Calculated properties

Sn on BeTe(001) / r2SCAN meta-GGA / interface energy 0.480 J/m²
P63mc ZnO(11-20) on C2/m NiPS3(001) / r2SCAN+rVV10 / work of separation 0.381 J/m² / shortest distance across 2.82 Å / interface dipole 0.500 eV
monolayer MoSi2N4 on Ag(100) / r2SCAN+rVV10 / unrelaxed work of separation 0.434 J/m² / spacing 3.08 Å / work function of the contact 4.29 eV / change of vacuum level on adding the sheet -0.685 eV
Y3Ir on a HfO2 substrate / r2SCAN meta-GGA (remark: a learned potential made the glass; this method failed a lab check: effective work function on HfO₂) / effective work function 3.29 eV
B1 KI(100) grown on triclinic HfZrO4(001) [baddeleyite (001)] / r2SCAN+rVV10 / work of separation 0.563 J/m² / shortest distance across 2.66 Å / interface dipole -1.29 eV
PaNaN2 in I41/amd / r2SCAN meta-GGA / volume 15 Å³/atom
monolayer MoSSe (Se side down) on Sc(0001) / r2SCAN+rVV10 (remark: the sheet didn't stay whole) / unrelaxed work of separation 2.29 J/m² / spacing 2.02 Å / work function of the contact 3.86 eV / change of vacuum level on adding the sheet 1.14 eV
tetragonal WB(001) grown on tetragonal Mo2N(001) / r2SCAN+rVV10 / work of separation 4.66 J/m² / shortest distance across 2.31 Å / contact potential 0.927 eV